Computed values

ordered Ba<sub>0.5</sub>Sr<sub>0.25</sub>Ca<sub>0.25</sub>S in #10, +0.75% uniaxial strain along [100] | r2SCAN | strain energy per atom 0.337 meV/atom | applied uniaxial stress (σ > 0 for tension) 0.496 GPa
HfPt<sub>10</sub>Ta in #12, -3% biaxial strain in the (001) plane, other dimensions held | CHGNet 0.3.0 (machine-learned potential) | strain energy per atom 46.56 meV/atom | direction-averaged in-plane stress σ<sub>ip</sub> (positive for tension) -16.71 GPa
wurtzite BP in P63mc, +2.25% biaxial strain in the (11-20) plane | GFN1-xTB (tight binding) | strain energy per atom 14.94 meV/atom | direction-averaged in-plane stress σ<sub>ip</sub> (positive for tension) 8.540 GPa
Al<sub>3</sub>As<sub>6</sub>Ga<sub>4</sub>P in #160, -1.5% uniaxial strain along [0001] | r2SCAN | strain energy per atom 2.297 meV/atom | applied uniaxial stress (σ > 0 for tension) -2.186 GPa
LiTlZrF6 in P312, +3% biaxial strain in the (0001) plane, other dimensions held | PBEsol | strain energy per atom 6.101 meV/atom | direction-averaged in-plane stress σ<sub>ip</sub> (positive for tension) 1.768 GPa
Ag<sub>8</sub>Al in #139, +3% biaxial strain in the (110) plane | SevenNet-l3i5 (machine-learned potential) | strain energy per atom 4.993 meV/atom | direction-averaged in-plane stress σ<sub>ip</sub> (positive for tension) 1.326 GPa
ordered Mg<sub>0.5</sub>Cd<sub>0.5</sub>S<sub>0.5</sub>Se<sub>0.5</sub> in #25, +1.6% biaxial strain in the (010) plane | BEEF-vdW | strain energy per atom 3.159 meV/atom | direction-averaged in-plane stress σ<sub>ip</sub> (positive for tension) 1.284 GPa
ordered Hg<sub>0.75</sub>Zn<sub>0.25</sub>Te in #6, -3.6% uniaxial strain along [100], other dimensions held | PET-MAD-S 1.6+D3(BJ) (machine-learned potential) | strain energy per atom 11.12 meV/atom | applied uniaxial stress (σ > 0 for tension) -3.057 GPa
ε-Bi<sub>2</sub>O<sub>3</sub>, -3% biaxial strain in the (100) plane | r2SCAN | strain energy per atom 10.14 meV/atom | direction-averaged in-plane stress σ<sub>ip</sub> (positive for tension) -3.087 GPa
ordered Mg<sub>0.2</sub>Cd<sub>0.2</sub>Zn<sub>0.6</sub>S in #160, +1% biaxial strain in the (0001) plane | r2SCAN | strain energy per atom 1.700 meV/atom | direction-averaged in-plane stress σ<sub>ip</sub> (positive for tension) 1.264 GPa
L12 Rh<sub>3</sub>Ti, +3% uniaxial strain along [111], other dimensions held | PET-MAD-S 1.6 (machine-learned potential) | strain energy per atom 15.88 meV/atom | applied uniaxial stress (σ > 0 for tension) 11.66 GPa
zinc blende BeS, -1.5% biaxial strain in the (110) plane | r2SCAN | strain energy per atom 4.782 meV/atom | direction-averaged in-plane stress σ<sub>ip</sub> (positive for tension) -3.497 GPa
ordered ZnSe<sub>0.25</sub>S<sub>0.5</sub>Te<sub>0.25</sub> in #8, +1.2% uniaxial strain along [100] | r2SCAN | strain energy per atom 0.817 meV/atom | applied uniaxial stress (σ > 0 for tension) 0.975 GPa
Cu<sub>2</sub>O in #224, +3% shear strain between [110] and [001] | r2SCAN | strain energy per atom 0.238 meV/atom | shear stress 0.201 GPa
ordered CuIn<sub>0.5</sub>Ga<sub>0.5</sub>S<sub>2</sub> in #82, +1.5% uniaxial strain along [110] | LDA | strain energy per atom 1.226 meV/atom | applied uniaxial stress (σ > 0 for tension) 1.375 GPa
BaCu<sub>3</sub>O<sub>4</sub> in #65, +3% uniaxial strain along [001] | CHGNet 0.3.0 (machine-learned potential) | strain energy per atom 1.575 meV/atom | applied uniaxial stress (σ > 0 for tension) 1.073 GPa
NbP<sub>2</sub> in #12, +2.4% uniaxial strain along [010] | HSE06 | strain energy per atom 7.642 meV/atom | applied uniaxial stress (σ > 0 for tension) 5.922 GPa
ordered Ba<sub>0.25</sub>Sr<sub>0.5</sub>Ca<sub>0.25</sub>O in #65, -2.4% biaxial strain in the (001) plane | PBEsol | strain energy per atom 11.34 meV/atom | direction-averaged in-plane stress σ<sub>ip</sub> (positive for tension) -4.598 GPa
Hf<sub>2</sub>Se<sub>6</sub>Sn in #164, +1% biaxial strain in the (0001) plane | rVV10 | strain energy per atom 1.994 meV/atom | direction-averaged in-plane stress σ<sub>ip</sub> (positive for tension) 1.193 GPa
InNbO<sub>4</sub> in #30, -2.4% biaxial strain in the (001) plane | PBEsol | strain energy per atom 12.03 meV/atom | direction-averaged in-plane stress σ<sub>ip</sub> (positive for tension) -6.609 GPa
AlInN<sub>3</sub>Sc in #156, -1% biaxial strain in the (0001) plane | OFR2 | strain energy per atom 3.615 meV/atom | direction-averaged in-plane stress σ<sub>ip</sub> (positive for tension) -5.214 GPa
hexagonal Ga<sub>2</sub>S<sub>3</sub> in #169, +1% biaxial strain in the (11-20) plane | r2SCAN | strain energy per atom 1.262 meV/atom | direction-averaged in-plane stress σ<sub>ip</sub> (positive for tension) 0.911 GPa
ordered CoPSe<sub>0.25</sub>S<sub>0.75</sub> in #146, -1.2% biaxial strain in the (10-10) plane | MACE-MPA-0+D3(BJ) (machine-learned potential) | strain energy per atom 4.239 meV/atom | direction-averaged in-plane stress σ<sub>ip</sub> (positive for tension) -4.289 GPa
ZnO in F-43m, +1.12% shear strain between [001] and [110] | r2SCAN | strain energy per atom 0.334 meV/atom | shear stress 0.800 GPa
Al<sub>3</sub>CuP<sub>2</sub>Se<sub>2</sub> in #115, +2% biaxial strain in the (001) plane | PET-OMat-S+D3(BJ) (machine-learned potential) | strain energy per atom 5.250 meV/atom | direction-averaged in-plane stress σ<sub>ip</sub> (positive for tension) 1.970 GPa
O<sub>2</sub>Ti(B) in #12, +1% uniaxial strain along [001] | LDA | strain energy per atom 0.787 meV/atom | applied uniaxial stress (σ > 0 for tension) 2.205 GPa
Al<sub>4</sub>As<sub>4</sub>CdS in #160, -0.75% biaxial strain in the (0001) plane | PBEsol | strain energy per atom 1.261 meV/atom | direction-averaged in-plane stress σ<sub>ip</sub> (positive for tension) -1.108 GPa
Ga2Al3N5 in R3m, -1.2% biaxial strain in the (0001) plane | PBEsol | strain energy per atom 4.840 meV/atom | direction-averaged in-plane stress σ<sub>ip</sub> (positive for tension) -5.925 GPa
NiPtTiZn in #119, -2.25% uniaxial strain along [100] | HSE06 | strain energy per atom 1.583 meV/atom | applied uniaxial stress (σ > 0 for tension) -1.757 GPa
gamma-GeMg<sub>2</sub>O<sub>4</sub>, +1.5% uniaxial strain along [001] | r2SCAN | strain energy per atom 1.578 meV/atom | applied uniaxial stress (σ > 0 for tension) 3.366 GPa
LaPtSbO6 in P312, +1.6% biaxial strain in the (0001) plane | r2SCAN | strain energy per atom 5.713 meV/atom | direction-averaged in-plane stress σ<sub>ip</sub> (positive for tension) 4.079 GPa
CMgN<sub>2</sub> in #166, -0.5% biaxial strain in the (11-20) plane | PBEsol | strain energy per atom 0.575 meV/atom | direction-averaged in-plane stress σ<sub>ip</sub> (positive for tension) -1.455 GPa